Simulation summary

According to DFT-r2SCAN, AuRhNiTi (No. 47) has a Ni–Au nearest-neighbor distance of 2.62 Å and a Ti–Rh nearest-neighbor distance of 2.62 Å. At the DFT-r2SCAN level, PtCuBa$_2$O$_6$ (No. 164) shows a Cu–O nearest-neighbor distance of 1.97 Å, a Pt–O nearest-neighbor distance of 2.00 Å and a Ba–O nearest-neighbor distance of 2.85 Å. At the r2SCAN+rVV10 level, SnIn$_3$Br$_5$ (No. 19) shows a Sn–Br nearest-neighbor distance of 2.79 Å and an In–Br nearest-neighbor distance of 3.11 Å. According to DFT-r2SCAN, MoScO$_4$Cl (No. 12) has a Mo–O nearest-neighbor distance of 1.76 Å, a Sc–O nearest-neighbor distance of 2.06 Å and a Sc–Cl nearest-neighbor distance of 2.52 Å. According to DFT-r2SCAN, Pu$_2$BaLiN$_4$ (No. 63) has a Li–N nearest-neighbor distance of 1.98 Å, a Pu–N nearest-neighbor distance of 2.22 Å and a Ba–N nearest-neighbor distance of 2.81 Å. At the DFT-r2SCAN level, ZnAu$_9$Ag$_2$ (No. 123) shows a nearest-neighbour spacing d(Au–Au) of 2.84 Å, an Au–Zn nearest-neighbor distance of 2.84 Å and an Ag–Au nearest-neighbor distance of 2.90 Å. According to DFT-r2SCAN, tetragonal Ti₂CrIr (P4/mmm, #123) has a Ti–Cr nearest-neighbor distance of 2.66 Å and a Ti–Ir nearest-neighbor distance of 2.66 Å. According to r2SCAN+rVV10, C$_8$H$_{10}$N$_4$NiO$_6$ (No. 14) has a Ni–N nearest-neighbor distance of 2.02 Å. At the DFT-r2SCAN level, Zn$_5$Ag$_2$Pt (No. 139) shows a Pt–Zn nearest-neighbor distance of 2.66 Å, a nearest-neighbour spacing d(Zn–Zn) of 2.66 Å and an Ag–Zn nearest-neighbor distance of 2.77 Å. According to DFT-r2SCAN, Y3Mg3Pt2Ag (P-62m) has a Mg–Ag nearest-neighbor distance of 2.76 Å, a Mg–Pt nearest-neighbor distance of 2.86 Å and an Y–Pt nearest-neighbor distance of 3.02 Å. At the DFT-r2SCAN level, In$_6$TiHf$_5$ (No. 71) shows a Hf–In nearest-neighbor distance of 3.06 Å, a Hf–Ti nearest-neighbor distance of 3.06 Å, a nearest-neighbour spacing d(In–In) of 3.07 Å and a nearest-neighbour spacing d(Hf–Hf) of 3.08 Å. According to DFT-r2SCAN, InAg$_2$Ba$_3$ (No. 65) has a Ba–Ag nearest-neighbor distance of 3.51 Å and a Ba–In nearest-neighbor distance of 3.60 Å.